First-principles data

VCrB4 [Pmma], on the lattice of VWB4 by HSE12s -> magnetic moment per atom 0.48 μB/atom
Mg2ZrMnN4 [P2/m], on the lattice of Mg2ZrTiN4 by PBEsol -> magnetic moment per atom 0.37 μB/atom
Fe₂Mn₃Ni₂ [Imm2], at 5 gigapascals by PBEsol (remark: doubtful) -> magnetic moment per atom 0.27 μB/atom
CsRbNiBr5 [Imm2], on the lattice of CsRbNiCl5 by HSE06 -> magnetic moment per atom 0.12 μB/atom
GeNi₇ [P6̄m2], under biaxial strain of +1.2% in the (0001) plane by rVV10 -> magnetic moment per atom 0.34 μB/atom
Pt₃S₃Se₅V [P3m1] by LDA -> magnetic moment per atom 0.10 μB/atom
CrNbP [P6̄2m] by LDA -> magnetic moment per atom 0.00 μB/atom
GeO₈V₃ [Immm] by SCAN -> magnetic moment per atom 0.25 μB/atom